Computed values

Cs2K2RuO4 in #12, at 300 K by r²SCAN => frequency below which heat is carried (50%) 36 cm-1, frequency below which heat is carried (90%) 144 cm-1
Rb2BaMo2O8 in #166, hole transport by HSE06 + SOC (remark: The holes are so heavy that they may hop rather than move in bands, which the calculation assumes) => Seebeck coefficient at 900 K (doping 1e+18 per cm³) 882 μV/K, Seebeck coefficient at 900 K (doping 1e+19 per cm³) 684 μV/K, Seebeck coefficient at 900 K (doping 1e+20 per cm³) 486 μV/K, Seebeck coefficient at 900 K (doping 1e+21 per cm³) 289 μV/K
MgCd3S4 in P-43m by r²SCAN+rVV10 and r²SCAN => mean longitudinal polar phonon 38 meV
Cu2SiTe2Se in Cmc21 by r²SCAN => electronic permittivity 12.6, ionic permittivity 1.84, refractive index 3.55, birefringence 0.377, reflectance below the gap 0.314, electronic polarisability 27.5 Å³ per formula unit